{"compound": "aqueous-phase [Ge(C4H4O6)(H2O)]", "system": "distorted trigonal pyramidal, singlet, ligand bound by 1 alcohol O and 1 carboxyl O, protonated at alcohol O and carboxyl O; ligand, in any protonation state: L-tartrate", "method": "ωB97M-V/SMD//B3LYP-D4 with no outer waters", "HOMO energy [eV]": -9.920, "ε_LUMO (orbital may be diffuse) [eV]": 0.805, "continuum solvation energy [kJ/mol]": -136.8, "dipole moment μ [D]": 10.56}
{"compound": "ScAl", "space_group": "Pm-3m, No. 221", "system": "rhenium substitutional on scandium (ReSc)", "method": "RPBE on r2SCAN geometries", "remark": "not checked against measurements", "dissolution energy of Re with elemental bulk Re and Sc as reference states [eV]": 1.63}
{"compound": "platinum dialuminide (PtAl2)", "space_group": "Fm-3m, No. 225", "system": "vacancy-mediated indium diffusion, at an Al lattice site with a paired Al vacancy, rich limits bounded by the pure elements or by spontaneously forming vacancies, no competing compounds included", "method": "RPBE on r2SCAN geometries", "remark": "the same calculation in r2SCAN missed its lab check; diffusion in real samples may be far faster", "Q with thermal equilibrium vacancies (Pt-rich limit) [eV]": 1.49, "Q with thermal equilibrium vacancies (Al-rich limit) [eV]": 2.81}
{"compound": "β-Si3N4(0001) with 6.0 Si-H and 6.0 NH per 100 Å²", "system": "etch step (*N)2(*NH)SiH + H2O(g) → (*N)2SiH(OH)···*NH2 (H2O adding across the Si-N back bond (to *NH)), A_cell = 1.50 nm²", "method": "transition-state theory on rev-vdW-DF2//r2SCAN+rVV10", "remark": "r2SCAN+rVV10 missed its lab check on barriers", "log10 of the reaction rate per free site in s⁻¹ from the gas phase at 1 Torr and 25 °C": -16.8, "log10 of the reaction rate per free site in s⁻¹ from the gas phase at 1 Torr and 250 °C": -8.9, "log10 of the reaction rate per free site in s⁻¹ from the gas phase at 1 Torr and 600 °C": -4.6, "decadic logarithm of the barrier-crossing rate constant in s⁻¹ from the adsorbed state at 25 °C": -11.9, "decadic logarithm of the barrier-crossing rate constant in s⁻¹ from the adsorbed state at 250 °C": -1.8, "decadic logarithm of the barrier-crossing rate constant in s⁻¹ from the adsorbed state at 600 °C": 3.5}